Simulation summary

GGA-PBEsol gives orthorhombic Al3PtRu2 (space group Cmmm) a density of electronic states g(E) within roughly 0.2 eV on either side of the Fermi level of 0.271 states/eV per atom, an isotropic shear modulus μ (Hill approximation) of 122.1 GPa, a VRH-averaged elastic modulus E of 308.9 GPa, a Voigt-Reuss-Hill Poisson ratio ν_VRH of 0.264, a speed of sound (longitudinal, polycrystalline) of 6.212 km/s and a S-wave velocity of the polycrystalline material of 3.516 km/s.
r²SCAN+D3(BJ) predicts that Hf2TaS2Se4 (space group P3m1) has a ΔHf of -1.41 eV atom⁻¹.
r2SCAN meta-GGA gives monoclinic Zn3CdSe3Te (space group Cm) (remark: doubtful) a hole eff. mass (directional harmonic avg.) of 0.320 m₀.
PBEsol+U predicts that tetragonal AlMg2CuTe4 (space group I-42m) has a CBM effective mass of 0.15 m₀.
HSE06 hybrid DFT gives trigonal Sn2Co2Si (space group P-3m1) a lowest optical phonon frequency at Γ (imaginary shown as negative) of 99.87 cm-1.
GGA-PBEsol gives orthorhombic CuV2S4 (space group Imm2) (at a pressure of 10 GPa) a density of electronic states g(E) within roughly 0.2 eV on either side of the Fermi level of 0.586 states/eV per atom.
MS-B86bl predicts that orthorhombic AlGa2InSb4 (space group Amm2) (-1% equibiaxial strain in (100)) has a theoretical smallest direct gap of 0.206 eV.
DFT-LDA gives rhombohedral Pd2Ti2GeSi (space group R3m) an average volume per atom of 16.3 Å³ per atom.
MACE-MPA-0 (machine-learned potential) predicts that tetragonal GaHg2AgTe4 (space group I-42m) has a lowest optical phonon frequency at Γ (imaginary shown as negative) of 27.47 cm-1.
GGA-PBEsol gives tetragonal Ag3AsS4 (space group I-42m) (remark: doubtful: the gap is so narrow that the bands may be inverted) a hole eff. mass (directional harmonic avg.) of 0.137 m₀.
MACE-MPA-0 (machine-learned potential) predicts that RbCuSeTe2 (space group C2/c) has a ΔHf of -0.40 eV atom⁻¹.
PBEsol+D3 gives Cl3F (space group Cmc21) (at 6 GPa) (remark: without LO-TO splitting) a top zone-centre optical mode of 462 cm-1.
DFT-LDA predicts that monoclinic Ge2TiCl8 (space group C2/m) has an average volume per atom of 23.6 Å³ per atom.
evGW0@r²SCAN gives Li2HgSe (space group Fm-3m) a theoretical smallest direct gap of 0.203 eV.
GGA-PBEsol predicts that trigonal Mg5CaAs4 (space group P-3m1) (under biaxial strain of -4.5% in the (10-10) plane, other dimensions fixed) has a lowest optical phonon frequency at Γ (imaginary shown as negative) of 78.54 cm-1.
HSE12 gives orthorhombic GaBNSb (space group Pmc2_1) a theoretical Eg of 0.00 eV.